crystal & symmetry & theory & result \\
\hline
tetragonal NaMoCl$_{6}$ & P4$_{2}$/m & r2SCAN+U+rVV10 shifted to the HSE06 gap & refractive index at long wavelengths 2.22; electronic permittivity 4.91; refractive index at 589 nm 3.10; birefringence at long wavelengths 0.029; birefringence at 589 nm 0.320; onset of direct absorption at 1 per μm 1.57 eV \\
tetragonal NiPd$_{5}$Se & P4/mmm & r2SCAN meta-GGA & plasma frequency 2.81 eV; rms Fermi velocity 3.40 ×10⁵ m/s; resistivity times mean free path 24.6 ×10⁻¹⁶ Ω m²; lowest plasma frequency 2.51 eV; highest plasma frequency 3.32 eV; resistivity times mean free path along best axis 20.5 ×10⁻¹⁶ Ω m² \\